Relaxed structures from a DFT study of these cases:
- H2 adsorbed on a full inhibitor layer of trimethoxy(propyl)silane (bound by Si(nPr)(OMe)3 + H* → SiC5H13O2* + CH4O; 1.8 per nm²) on TiN(111), with a full layer of O in the places of the next N, and H on one O in three
- the reaction C5H13O3Si* + H2 → C5H14O3Si + H* at a full inhibitor layer of trimethoxy(propyl)silane (bound by Si(nPr)(OMe)3 + H* → SiC5H13O2* + CH4O; 1.8 per nm²) on TiN(111), with a full layer of O in the places of the next N, and H on one O in three
- the reaction C5H13O2Si* + H2 → C5H14O2Si + H* at a full inhibitor layer of trimethoxy(propyl)silane (bound by Si(nPr)(OMe)3 + H* → SiC5H13O2* + CH4O; 1.8 per nm²) on TiN(111), with a full layer of O in the places of the next N, and H on one O in three

They can include metastable forms and reference structures, such as a clean host or a free molecule. Learned potentials proposed many of the starting structures, and made any amorphous part.

A slab (C15H45N63O48Si3Ti84), relaxed in r2SCAN+rVV10 with the first 84 atoms held:
258
Lattice="13.6884 0 0 -6.8442 11.8545 0 0 0 30" pbc="T T F"
O 4.563 0 6
O 1.629 0.565 6
O 12.385 1.129 6
O 9.452 1.694 6
O 6.518 2.258 6
O 3.585 2.823 6
O 0.652 3.387 6
O -2.281 3.952 6
O 8.474 4.516 6
O 5.541 5.081 6
O 2.607 5.645 6
O -0.326 6.21 6
O -3.259 6.774 6
O 7.496 7.339 6
O 4.563 7.903 6
O 1.63 8.467 6
O -1.304 9.032 6
O -4.237 9.597 6
O 6.518 10.161 6
O 3.585 10.726 6
O 0.652 11.29 6
Ti 9.126 0 6.95
Ti 6.192 0.565 6.95
Ti 3.259 1.129 6.95
Ti 0.326 1.694 6.95
Ti 11.081 2.258 6.95
Ti 8.148 2.823 6.95
Ti 5.215 3.387 6.95
Ti 2.281 3.952 6.95
Ti -0.652 4.516 6.95
Ti 10.103 5.081 6.95
Ti 7.17 5.645 6.95
Ti 4.237 6.21 6.95
Ti 1.304 6.774 6.95
Ti -1.63 7.339 6.95
Ti -4.563 7.903 6.95
Ti 6.192 8.467 6.95
Ti 3.259 9.032 6.95
Ti 0.326 9.597 6.95
Ti -2.607 10.161 6.95
Ti -5.541 10.726 6.95
Ti 5.215 11.29 6.95
N 0 0 8.169
N 10.755 0.565 8.169
N 7.822 1.129 8.169
N 4.889 1.694 8.169
N 1.956 2.258 8.169
N -0.978 2.823 8.169
N 9.777 3.387 8.169
N 6.844 3.952 8.169
N 3.911 4.516 8.169
N 0.978 5.081 8.169
N -1.956 5.645 8.169
N 8.8 6.21 8.169
N 5.866 6.774 8.169
N 2.933 7.339 8.169
N 0 7.903 8.169
N -2.933 8.467 8.169
N 7.822 9.032 8.169
N 4.889 9.597 8.169
N 1.956 10.161 8.169
N -0.978 10.726 8.169
N -3.911 11.29 8.169
Ti 4.563 0 9.389
Ti 1.629 0.565 9.389
Ti 12.385 1.129 9.389
Ti 9.452 1.694 9.389
Ti 6.518 2.258 9.389
Ti 3.585 2.823 9.389
Ti 0.652 3.387 9.389
Ti -2.281 3.952 9.389
Ti 8.474 4.516 9.389
Ti 5.541 5.081 9.389
Ti 2.607 5.645 9.389
Ti -0.326 6.21 9.389
Ti -3.259 6.774 9.389
Ti 7.496 7.339 9.389
Ti 4.563 7.903 9.389
Ti 1.63 8.467 9.389
Ti -1.304 9.032 9.389
Ti -4.237 9.597 9.389
Ti 6.518 10.161 9.389
Ti 3.585 10.726 9.389
Ti 0.652 11.29 9.389
N 6.2 0.566 10.609
N 3.266 1.125 10.615
N 0.32 1.697 10.614
N 11.083 2.255 10.614
N 8.149 2.822 10.615
N 5.216 3.392 10.612
N 2.284 3.945 10.612
N -0.648 4.518 10.609
N 10.108 5.078 10.616
N 7.173 5.649 10.612
N 4.241 6.208 10.614
N 1.309 6.777 10.618
N -1.627 7.338 10.614
N 9.123 7.896 10.612
N 6.194 8.47 10.611
N 3.268 9.03 10.615
N 0.327 9.596 10.608
N -2.605 10.157 10.607
N -5.54 10.728 10.618
N 5.214 11.29 10.614
N 2.283 11.847 10.61
Ti 0.001 0 11.835
Ti 10.744 0.573 11.841
Ti 7.843 1.123 11.836
Ti 4.907 1.691 11.829
Ti 1.955 2.239 11.824
Ti -0.988 2.837 11.842
Ti 9.779 3.386 11.834
Ti 6.858 3.955 11.835
Ti 0.992 5.082 11.826
Ti -1.947 5.639 11.848
Ti 5.876 6.786 11.847
Ti 2.941 7.338 11.833
Ti 0.006 7.906 11.833
Ti -2.939 8.47 11.839
Ti 7.835 9.025 11.822
Ti 1.954 10.141 11.837
Ti -0.971 10.731 11.834
Ti -3.903 11.279 11.848
Ti 3.904 4.52 11.858
Ti 8.804 6.2 11.857
Ti 4.904 9.592 11.86
N 4.553 0.001 13.061
N 1.63 0.575 13.065
N 12.398 1.115 13.069
N 9.458 1.698 13.074
N 6.513 2.256 13.059
N 3.59 2.828 13.061
N 0.657 3.384 13.069
N -2.271 3.942 13.066
N 8.477 4.528 13.07
N 5.538 5.067 13.058
N 2.614 5.639 13.064
N -0.33 6.2 13.062
N -3.262 6.768 13.053
N 7.495 7.345 13.078
N 4.55 7.895 13.075
N 1.637 8.461 13.07
N -1.284 9.012 13.058
N -4.233 9.609 13.055
N 6.513 10.154 13.067
N 3.604 10.723 13.059
N 0.659 11.306 13.06
Ti 11.12 2.215 14.242
Ti 8.117 2.853 14.182
Ti 10.164 5.071 14.211
Ti 1.3 6.72 14.181
Ti -4.525 7.943 14.193
Ti 0.345 9.663 14.242
Ti -2.546 10.118 14.226
Ti -5.579 10.756 14.187
Ti 2.327 11.807 14.24
Ti 6.127 0.532 14.258
Ti 3.281 1.205 14.254
Ti 0.331 1.691 14.321
Ti 5.215 3.395 14.325
Ti 2.266 3.955 14.296
Ti -0.647 4.512 14.309
Ti 7.1 5.62 14.253
Ti 4.275 6.181 14.256
Ti -1.709 7.319 14.272
Ti 6.139 8.438 14.258
Ti 3.269 9.081 14.264
Ti 5.211 11.293 14.336
O 3.912 4.502 15.248
O 10.758 0.559 15.275
O 4.908 1.697 15.264
O 1.958 2.249 15.271
O -0.968 2.822 15.258
O 6.854 3.938 15.262
O 0.98 5.083 15.273
O -1.943 5.645 15.283
O 8.81 6.215 15.335
O 5.879 6.77 15.286
O -0.014 7.912 15.327
O -2.938 8.478 15.26
O 4.902 9.599 15.263
O 1.951 10.145 15.26
O -0.969 10.719 15.254
O -3.883 11.286 15.334
O -6.834 11.85 15.275
O 7.825 1.121 15.35
O 9.754 3.379 15.507
O 2.894 7.323 15.523
O 7.853 9.049 15.492
H 8.024 1.284 16.3
H 8.838 6.302 16.307
H 0.257 7.802 16.276
H -3.995 11.059 16.284
Si 9.679 3.438 17.163
Si 2.771 7.288 17.194
Si 8 9.059 17.155
H -1.72 4.161 17.26
H 2.379 4.271 17.281
H 4.576 5.716 17.31
H 3.393 10.624 17.349
H 1.727 0.601 17.441
H 5.809 8.169 17.354
H 4.968 0.125 17.516
H 12.117 1.609 17.48
H 4.605 3.221 17.523
H 6.973 5.608 17.502
H -2.876 7.027 17.489
O 1.143 7.328 17.526
O 8.858 2.058 17.575
O 8.9 7.769 17.587
O -4.84 10.408 17.592
O 8.831 4.726 17.697
H 0.295 5.44 17.718
H 6.925 3.875 17.828
O 3.397 8.623 17.847
H 5.777 9.826 17.821
C 11.346 3.582 17.95
C 3.698 5.867 17.949
H 0.422 2.93 17.984
C 6.353 8.904 17.953
H 1.845 10.007 17.958
C 7.453 4.801 18.058
C -3.468 7.697 18.116
H -2.994 8.679 18.127
C 2.931 9.941 18.065
H -6.494 11.58 18.117
C -5.406 11.629 18.094
C 2.991 4.517 18.152
H -2.081 11.782 18.205
C 12.075 2.291 18.335
C 0.347 6.389 18.252
H -0.656 6.809 18.337
C 3.971 3.379 18.398
H 3.444 2.442 18.593
C -0.201 2.599 18.819
H 11.221 4.211 18.84
C 8.557 1.74 18.933
H 4.088 6.23 18.908
H 7.479 1.604 19.036
H 2.304 4.589 19
H 11.515 1.772 19.122
H 7.385 5.015 19.128
H -3.521 7.294 19.13
H 3.213 10.23 19.082
H -5.02 11.8 19.1
H 9.069 0.816 19.205
H 0.276 1.732 19.278
H 4.614 3.591 19.259
H 0.754 6.235 19.253
C 6.356 8.458 19.419
H 6.845 7.482 19.494
H 8.877 2.536 19.612
H -0.213 3.398 19.567
H 5.317 8.31 19.73
H 8.096 9.555 20.13
H 6.571 10.422 20.322
C 7.036 9.434 20.371
H 6.972 9.088 21.405

A slab (C15H45N63O48Si3Ti84), relaxed in r2SCAN+rVV10 with the first 84 atoms held:
258
Lattice="13.6884 0 0 -6.8442 11.8545 0 0 0 30" pbc="T T F"
O 4.563 0 6
O 1.629 0.565 6
O 12.385 1.129 6
O 9.452 1.694 6
O 6.518 2.258 6
O 3.585 2.823 6
O 0.652 3.387 6
O -2.281 3.952 6
O 8.474 4.516 6
O 5.541 5.081 6
O 2.607 5.645 6
O -0.326 6.21 6
O -3.259 6.774 6
O 7.496 7.339 6
O 4.563 7.903 6
O 1.63 8.467 6
O -1.304 9.032 6
O -4.237 9.597 6
O 6.518 10.161 6
O 3.585 10.726 6
O 0.652 11.29 6
Ti 9.126 0 6.95
Ti 6.192 0.565 6.95
Ti 3.259 1.129 6.95
Ti 0.326 1.694 6.95
Ti 11.081 2.258 6.95
Ti 8.148 2.823 6.95
Ti 5.215 3.387 6.95
Ti 2.281 3.952 6.95
Ti -0.652 4.516 6.95
Ti 10.103 5.081 6.95
Ti 7.17 5.645 6.95
Ti 4.237 6.21 6.95
Ti 1.304 6.774 6.95
Ti -1.63 7.339 6.95
Ti -4.563 7.903 6.95
Ti 6.192 8.467 6.95
Ti 3.259 9.032 6.95
Ti 0.326 9.597 6.95
Ti -2.607 10.161 6.95
Ti -5.541 10.726 6.95
Ti 5.215 11.29 6.95
N 0 0 8.169
N 10.755 0.565 8.169
N 7.822 1.129 8.169
N 4.889 1.694 8.169
N 1.956 2.258 8.169
N -0.978 2.823 8.169
N 9.777 3.387 8.169
N 6.844 3.952 8.169
N 3.911 4.516 8.169
N 0.978 5.081 8.169
N -1.956 5.645 8.169
N 8.8 6.21 8.169
N 5.866 6.774 8.169
N 2.933 7.339 8.169
N 0 7.903 8.169
N -2.933 8.467 8.169
N 7.822 9.032 8.169
N 4.889 9.597 8.169
N 1.956 10.161 8.169
N -0.978 10.726 8.169
N -3.911 11.29 8.169
Ti 4.563 0 9.389
Ti 1.629 0.565 9.389
Ti 12.385 1.129 9.389
Ti 9.452 1.694 9.389
Ti 6.518 2.258 9.389
Ti 3.585 2.823 9.389
Ti 0.652 3.387 9.389
Ti -2.281 3.952 9.389
Ti 8.474 4.516 9.389
Ti 5.541 5.081 9.389
Ti 2.607 5.645 9.389
Ti -0.326 6.21 9.389
Ti -3.259 6.774 9.389
Ti 7.496 7.339 9.389
Ti 4.563 7.903 9.389
Ti 1.63 8.467 9.389
Ti -1.304 9.032 9.389
Ti -4.237 9.597 9.389
Ti 6.518 10.161 9.389
Ti 3.585 10.726 9.389
Ti 0.652 11.29 9.389
N 6.2 0.565 10.61
N 3.266 1.124 10.615
N 0.321 1.697 10.614
N 11.082 2.254 10.613
N 8.148 2.822 10.616
N 5.215 3.392 10.612
N 2.284 3.945 10.612
N -0.648 4.518 10.609
N 10.108 5.078 10.616
N 7.173 5.649 10.612
N 4.241 6.208 10.614
N 1.309 6.777 10.618
N -1.626 7.338 10.613
N 9.123 7.896 10.611
N 6.194 8.47 10.611
N 3.268 9.03 10.615
N 0.327 9.596 10.608
N -2.605 10.157 10.607
N -5.539 10.728 10.618
N 5.214 11.29 10.613
N 2.283 11.847 10.611
Ti 0 0 11.836
Ti 10.744 0.572 11.841
Ti 7.842 1.123 11.836
Ti 4.907 1.69 11.829
Ti 1.956 2.238 11.823
Ti -0.988 2.836 11.841
Ti 9.778 3.385 11.833
Ti 6.856 3.955 11.836
Ti 0.993 5.081 11.826
Ti -1.948 5.64 11.846
Ti 5.876 6.786 11.848
Ti 2.942 7.338 11.834
Ti 0.007 7.907 11.832
Ti -2.939 8.469 11.838
Ti 7.835 9.025 11.823
Ti 1.954 10.14 11.838
Ti -0.971 10.731 11.835
Ti -3.903 11.28 11.848
Ti 3.904 4.521 11.859
Ti 8.804 6.201 11.856
Ti 4.905 9.592 11.859
N 4.554 0.001 13.062
N 1.63 0.575 13.065
N 12.398 1.116 13.068
N 9.457 1.698 13.074
N 6.512 2.255 13.06
N 3.59 2.829 13.062
N 0.657 3.384 13.069
N -2.271 3.941 13.065
N 8.476 4.528 13.068
N 5.537 5.068 13.059
N 2.615 5.639 13.065
N -0.329 6.198 13.061
N -3.263 6.768 13.051
N 7.495 7.345 13.079
N 4.552 7.896 13.076
N 1.636 8.461 13.071
N -1.283 9.012 13.059
N -4.233 9.609 13.056
N 6.514 10.154 13.067
N 3.605 10.725 13.057
N 0.658 11.305 13.062
Ti 11.121 2.213 14.242
Ti 8.116 2.853 14.182
Ti 10.162 5.072 14.206
Ti 1.298 6.722 14.181
Ti -4.523 7.942 14.195
Ti 0.346 9.66 14.246
Ti -2.546 10.117 14.226
Ti -5.578 10.756 14.188
Ti 2.327 11.809 14.24
Ti 6.125 0.532 14.262
Ti 3.281 1.205 14.252
Ti 0.333 1.692 14.318
Ti 5.215 3.395 14.326
Ti 2.267 3.956 14.301
Ti -0.647 4.511 14.315
Ti 7.1 5.623 14.254
Ti 4.278 6.18 14.256
Ti -1.708 7.319 14.268
Ti 6.139 8.439 14.26
Ti 3.269 9.085 14.259
Ti 5.214 11.293 14.336
O 10.758 0.558 15.275
O 4.907 1.697 15.267
O 1.958 2.249 15.27
O -0.97 2.822 15.257
O 6.855 3.939 15.26
O 3.91 4.502 15.252
O 0.978 5.081 15.262
O -1.947 5.643 15.277
O 8.812 6.214 15.335
O 5.879 6.771 15.288
O -0.018 7.902 15.33
O -2.936 8.477 15.258
O 4.901 9.6 15.266
O 1.952 10.147 15.26
O -0.969 10.718 15.256
O -3.882 11.287 15.333
O -6.834 11.85 15.275
O 7.826 1.122 15.352
O 9.753 3.382 15.505
O 2.898 7.346 15.529
O 7.858 9.048 15.495
H 8.028 1.287 16.3
H 8.851 6.281 16.309
H 0.23 7.745 16.279
H -3.993 11.068 16.286
Si 9.671 3.449 17.161
Si 2.817 7.341 17.194
Si 8.023 9.056 17.156
H -1.734 4.206 17.28
H 2.234 4.451 17.314
H 4.554 5.666 17.298
H 3.498 10.636 17.304
H 1.715 0.609 17.437
H 5.847 8.13 17.371
H 4.791 0.337 17.539
H 12.117 1.645 17.468
H 6.958 5.628 17.508
H -2.818 7.055 17.519
O 1.18 7.316 17.498
O 8.857 2.066 17.575
H 4.34 3.18 17.575
O 8.948 7.783 17.582
O -4.839 10.419 17.594
O 8.809 4.732 17.687
H 6.896 3.888 17.794
H 5.794 9.789 17.83
O 3.42 8.661 17.907
H 1.911 10.1 17.878
H 0.404 3 17.968
C 11.332 3.608 17.955
C 7.43 4.805 18.047
C 3.71 5.907 17.954
C 6.383 8.877 17.964
C 2.989 10.004 18.034
C -3.423 7.734 18.123
H -2.958 8.722 18.115
H -6.51 11.58 18.094
C -5.422 11.636 18.086
H 4.595 0.003 18.177
C 2.869 4.642 18.182
C 12.074 2.32 18.328
C 3.728 3.414 18.45
H 3.112 2.538 18.664
C -0.202 2.64 18.803
C 0.634 7.21 18.809
C 8.545 1.765 18.935
H 11.193 4.222 18.855
H 0.135 6.244 18.913
H 4.149 6.248 18.899
H 7.468 1.615 19.028
H 2.188 4.805 19.025
H -0.093 8.012 18.954
H 3.244 10.335 19.045
H 11.524 1.792 19.115
H 7.36 4.995 19.121
H -3.48 7.357 19.147
H -5.051 11.812 19.096
H 9.066 0.852 19.228
H 0.294 1.77 19.237
H 4.396 3.576 19.303
C 6.402 8.44 19.433
H 6.901 7.469 19.509
H 8.844 2.576 19.605
H -0.217 3.421 19.568
H 1.412 7.297 19.572
H 5.367 8.284 19.753
H 8.137 9.561 20.12
H 6.604 10.41 20.323
C 7.081 9.428 20.373
H 7.031 9.086 21.408

A slab (C15H43N63O48Si3Ti84), relaxed in r2SCAN+rVV10 with the first 84 atoms held:
256
Lattice="13.6884 0 0 -6.8442 11.8545 0 0 0 30" pbc="T T F"
O 4.563 0 6
O 1.629 0.565 6
O 12.385 1.129 6
O 9.452 1.694 6
O 6.518 2.258 6
O 3.585 2.823 6
O 0.652 3.387 6
O -2.281 3.952 6
O 8.474 4.516 6
O 5.541 5.081 6
O 2.607 5.645 6
O -0.326 6.21 6
O -3.259 6.774 6
O 7.496 7.339 6
O 4.563 7.903 6
O 1.63 8.467 6
O -1.304 9.032 6
O -4.237 9.597 6
O 6.518 10.161 6
O 3.585 10.726 6
O 0.652 11.29 6
Ti 9.126 0 6.95
Ti 6.192 0.565 6.95
Ti 3.259 1.129 6.95
Ti 0.326 1.694 6.95
Ti 11.081 2.258 6.95
Ti 8.148 2.823 6.95
Ti 5.215 3.387 6.95
Ti 2.281 3.952 6.95
Ti -0.652 4.516 6.95
Ti 10.103 5.081 6.95
Ti 7.17 5.645 6.95
Ti 4.237 6.21 6.95
Ti 1.304 6.774 6.95
Ti -1.63 7.339 6.95
Ti -4.563 7.903 6.95
Ti 6.192 8.467 6.95
Ti 3.259 9.032 6.95
Ti 0.326 9.597 6.95
Ti -2.607 10.161 6.95
Ti -5.541 10.726 6.95
Ti 5.215 11.29 6.95
N 0 0 8.169
N 10.755 0.565 8.169
N 7.822 1.129 8.169
N 4.889 1.694 8.169
N 1.956 2.258 8.169
N -0.978 2.823 8.169
N 9.777 3.387 8.169
N 6.844 3.952 8.169
N 3.911 4.516 8.169
N 0.978 5.081 8.169
N -1.956 5.645 8.169
N 8.8 6.21 8.169
N 5.866 6.774 8.169
N 2.933 7.339 8.169
N 0 7.903 8.169
N -2.933 8.467 8.169
N 7.822 9.032 8.169
N 4.889 9.597 8.169
N 1.956 10.161 8.169
N -0.978 10.726 8.169
N -3.911 11.29 8.169
Ti 4.563 0 9.389
Ti 1.629 0.565 9.389
Ti 12.385 1.129 9.389
Ti 9.452 1.694 9.389
Ti 6.518 2.258 9.389
Ti 3.585 2.823 9.389
Ti 0.652 3.387 9.389
Ti -2.281 3.952 9.389
Ti 8.474 4.516 9.389
Ti 5.541 5.081 9.389
Ti 2.607 5.645 9.389
Ti -0.326 6.21 9.389
Ti -3.259 6.774 9.389
Ti 7.496 7.339 9.389
Ti 4.563 7.903 9.389
Ti 1.63 8.467 9.389
Ti -1.304 9.032 9.389
Ti -4.237 9.597 9.389
Ti 6.518 10.161 9.389
Ti 3.585 10.726 9.389
Ti 0.652 11.29 9.389
N 6.2 0.565 10.61
N 3.266 1.125 10.615
N 0.32 1.697 10.614
N 11.082 2.255 10.614
N 8.149 2.821 10.616
N 5.216 3.392 10.612
N 2.284 3.945 10.612
N -0.648 4.518 10.609
N 10.108 5.078 10.616
N 7.173 5.649 10.612
N 4.24 6.208 10.614
N 1.309 6.777 10.618
N -1.627 7.338 10.613
N 9.124 7.896 10.612
N 6.194 8.47 10.611
N 3.268 9.03 10.615
N 0.327 9.596 10.608
N -2.605 10.158 10.607
N -5.539 10.728 10.618
N 5.214 11.29 10.614
N 2.283 11.848 10.611
Ti 0.001 0 11.835
Ti 10.744 0.573 11.841
Ti 7.843 1.122 11.837
Ti 4.907 1.69 11.83
Ti 1.955 2.238 11.824
Ti -0.988 2.837 11.843
Ti 9.779 3.386 11.834
Ti 6.858 3.955 11.835
Ti 0.993 5.082 11.826
Ti -1.947 5.64 11.848
Ti 5.876 6.785 11.847
Ti 2.941 7.338 11.833
Ti 0.006 7.906 11.833
Ti -2.939 8.469 11.839
Ti 7.835 9.025 11.822
Ti 1.955 10.141 11.837
Ti -0.971 10.731 11.835
Ti -3.903 11.28 11.848
Ti 3.904 4.52 11.858
Ti 8.804 6.2 11.857
Ti 4.904 9.592 11.86
N 4.553 0.002 13.062
N 1.63 0.575 13.065
N 12.398 1.115 13.069
N 9.458 1.698 13.074
N 6.514 2.255 13.059
N 3.59 2.828 13.061
N 0.657 3.384 13.069
N -2.272 3.942 13.066
N 8.478 4.528 13.07
N 5.538 5.067 13.057
N 2.615 5.639 13.063
N -0.33 6.2 13.062
N -3.262 6.768 13.052
N 7.495 7.345 13.078
N 4.55 7.895 13.075
N 1.637 8.461 13.07
N -1.284 9.012 13.058
N -4.233 9.609 13.055
N 6.513 10.154 13.066
N 3.604 10.723 13.059
N 0.658 11.307 13.061
Ti 11.121 2.214 14.242
Ti 8.117 2.853 14.183
Ti 10.165 5.072 14.211
Ti 1.3 6.72 14.181
Ti -4.524 7.942 14.191
Ti 0.345 9.663 14.242
Ti -2.546 10.117 14.226
Ti -5.58 10.757 14.186
Ti 2.328 11.807 14.24
Ti 6.124 0.532 14.264
Ti 3.281 1.206 14.254
Ti 0.332 1.691 14.32
Ti 5.215 3.395 14.324
Ti 2.266 3.955 14.295
Ti -0.647 4.512 14.309
Ti 7.1 5.621 14.253
Ti 4.275 6.181 14.256
Ti -1.708 7.319 14.271
Ti 6.138 8.437 14.257
Ti 3.269 9.081 14.264
Ti 5.212 11.292 14.336
O 3.912 4.502 15.247
O 10.758 0.558 15.275
O 4.907 1.699 15.262
O 1.958 2.249 15.271
O -0.968 2.822 15.258
O 6.854 3.939 15.261
O 0.98 5.083 15.272
O -1.943 5.645 15.283
O 8.81 6.216 15.335
O 5.879 6.77 15.285
O -0.014 7.912 15.327
O -2.938 8.477 15.26
O 4.902 9.599 15.263
O 1.951 10.144 15.26
O -0.969 10.718 15.255
O -3.884 11.285 15.333
O -6.834 11.85 15.275
O 7.826 1.121 15.35
O 9.755 3.379 15.507
O 2.894 7.321 15.523
O 7.853 9.049 15.49
H 8.028 1.283 16.299
H 8.838 6.316 16.305
H 0.257 7.801 16.276
H -3.999 11.055 16.282
Si 9.684 3.436 17.163
Si 2.772 7.282 17.194
Si 8.001 9.057 17.152
H -1.714 4.158 17.257
H 2.386 4.262 17.275
H 4.578 5.715 17.312
H 3.4 10.615 17.344
H 1.699 0.593 17.421
H 5.81 8.169 17.355
H 12.12 1.607 17.479
H 4.622 3.23 17.512
H 6.979 5.605 17.499
H -2.875 7.027 17.486
O 1.144 7.325 17.527
O 8.867 2.054 17.574
O 8.9 7.765 17.582
O -4.837 10.405 17.592
O 8.835 4.721 17.703
H 0.302 5.433 17.711
H 6.929 3.872 17.824
H 5.779 9.825 17.824
C 11.351 3.581 17.948
C 3.698 5.86 17.949
O 3.4 8.615 17.851
H 0.427 2.925 17.977
C 6.356 8.904 17.954
H 1.852 10.003 17.959
C 2.997 4.507 18.146
C 7.455 4.797 18.057
C -3.471 7.687 18.118
H -2.999 8.67 18.146
C 2.938 9.935 18.064
H -6.493 11.564 18.142
C -5.406 11.626 18.091
C 0.351 6.38 18.249
C 12.08 2.289 18.333
H -0.653 6.796 18.337
C 3.984 3.373 18.386
H 3.463 2.43 18.569
C -0.195 2.597 18.814
H 11.228 4.211 18.838
C 8.555 1.742 18.931
H 4.084 6.223 18.91
H 7.474 1.631 19.034
H 2.31 4.571 18.995
H 11.521 1.773 19.122
H 7.382 5.011 19.126
H -3.53 7.27 19.126
H 3.224 10.228 19.078
H -4.999 11.814 19.085
H 9.045 0.806 19.203
H 0.758 6.223 19.25
H 0.282 1.73 19.275
H 4.621 3.582 19.252
C 6.364 8.456 19.419
H 6.853 7.479 19.491
H 8.891 2.53 19.612
H -0.205 3.397 19.561
H 5.325 8.307 19.733
H 8.105 9.555 20.125
H 6.578 10.416 20.329
C 7.046 9.429 20.371
H 6.989 9.079 21.404
